Simulation summary

RbC2N7O6 [P-1], (100) surface, ending in half a plane of O over O, from the bulk band edges; HSE; electron affinity 4.39 eV
ordered Mg0.25Zn0.75Se(001) slab [I-42m], terminated by a half-occupied layer of Zn, with 2 Se beneath, from the bulk band edges; HSE; electron affinity 3.51 eV
Ruddlesden–Popper KLaTiO4(001) slab, K-terminated, with O beneath, from the bulk band edges; HSE; electron affinity 0.59 eV
vanadium oxide (VO3) [C2/m], (001) surface plane, terminated by 2 O, with 2 V beneath, from the bulk band edges; r²SCAN+rVV10; electron affinity 7.16 eV
C10H12FeN6O2PdS4 [P-1], (110) surface, ending in H over C, H, HN, C, half a plane of H, C, H, C, HN and C, from the bulk band edges; r²SCAN+rVV10; electron affinity 3.62 eV
GaCr(BO3)2 [R-3], (11-20) surface, ending in O over 2 O, from the bulk band edges; r²SCAN+U; electron affinity 4.02 eV
lithium calcium uranium fluoride (LiCaUF8) [I-4], (101) surface plane, F-terminated, with Li beneath, from the bulk band edges; HSE; electron affinity 5.89 eV
orthorhombic CaHfO3(010) slab, O-terminated, with Hf beneath, from the bulk band edges; HSE; electron affinity 0.88 eV